{"compound": "W2ZrS6", "space_group": "P3m1", "method": "PBE+D3(BJ)", "calculated electronic band gap [eV]": 0.00}